S5Se3VW3 (P3m1, trigonal) by HSE06+D3(BJ) => largest on-site spin moment 1.206 μB
B2 InPd, silicon-on-indium substitution (Si_In), substituted fraction x = 1/16 by PET-MAD-S 1.6 (machine-learned potential) => substitution energy 0.58 eV
Ti3TaGa2N2 (P3m1) by optB88-vdW => N(E) within ~0.4 eV of EF 0.461 states/eV per atom
SZr (P4/nmm, tetragonal), nitrogen-on-sulfur substitution (N_S), substituted fraction x = 1/16 by HSE06 (remark: doubtful: it includes the strain energy of another functional's geometry) => substitution energy 0.56 eV
Ru2V5(100) (C2/m, monoclinic), 4.6 Å thick layer by r2SCAN => E_surf 3.38 J m⁻²
YScIn2N4 (P21/m), La substituting for Y, 1 in 4 by r2SCAN => a-axis lattice constant 5.724 Å, lattice constant b 3.344 Å, c-axis lattice parameter 11.06 Å, avg. dopant–NN distance (6 neighbors) 2.475 Å, per-atom volume change ΔV/V0 1.809 %
S3SeSnTi(110) (Imm2, orthorhombic), 5.0 Å thick layer by optB88-vdW => N(E) within ~0.2 eV of EF 0.260 states/eV per atom
As2BaPt2(100) (I4/mmm, tetragonal), 4.5 Å thick layer by r2SCAN => average distance from each atom to its closest neighbor 2.653 Å, film thickness t from the outermost nuclear positions 2.663 Å, shortest interatomic distance 2.478 Å